Computed values

DFT-PBE gives CoAl$_{2}$ [P$\bar{3}$m1, no. 164] (at 4 GPa) a magnetic moment per atom of 0.13 μ_B/atom.

DFT-r2SCAN gives CdMn$_{3}$Se$_{4}$ [P3m1, no. 156] (+0.8% biaxial strain in the (0001) plane) a magnetic moment per atom of 1.88 μ_B/atom.

DFT-PBE gives GdInN$_{2}$ [R$\bar{3}$m, no. 166] (+3% biaxial strain in the (0001) plane, other dimensions held) a magnetic moment per atom of 1.75 μ_B/atom.

DFT-PBE gives HfVN$_{2}$ [Pmmm, no. 47] (-0.75% biaxial strain in the (001) plane) a magnetic moment per atom of 0.00 μ_B/atom.

DFT-PBEsol predicts that an isolated sheet of CuNiO$_{4}$ (+2% biaxial strain in its plane) has a magnetic moment per atom of 0.14 μ_B/atom.

AM05 gives MnZnSe$_{2}$ [P3m1, no. 156] (-2.4% biaxial strain in the (11-20) plane, other dimensions held) a magnetic moment per atom of 1.25 μ_B/atom.

AM05 predicts that Co$_{7}$Cu [C2/m, no. 12] (+1% uniaxial strain along [001]) has a magnetic moment per atom of 1.41 μ_B/atom.

Measurements on LaCoO3 (phase not stated) find a saturation moment per atom of 0.12 μB (10 K, tensile-strained epitaxial film on LSAT(110), magnetization curve). DFT-PBEsol predicts that cubic perovskite lanthanum cobaltite (at 2.5 GPa) (remark: doubtful) has a magnetic moment per atom of 0.31 μ_B/atom.

DFT-r2SCAN predicts that SrMn$_{2}$Ge$_{2}$O$_{8}$ [P1, no. 1] has a magnetic moment per atom of 0.61 μ_B/atom.

DFT-PBE gives Mg6Cu16Si7-type Zr$_{6}$Ni$_{16}$Ge$_{7}$ a magnetic moment per atom of 0.00 μ_B/atom.

TPSS gives Mn$_{2}$Fe$_{4}$CdSn [R$\bar{3}$m, no. 166] a magnetic moment per atom of 1.83 μ_B/atom.

DFT-PBEsol predicts that an isolated sheet of InCr$_{3}$O$_{4}$Cl$_{4}$ (+0.75% biaxial strain in its plane) has a magnetic moment per atom of 0.75 μ_B/atom.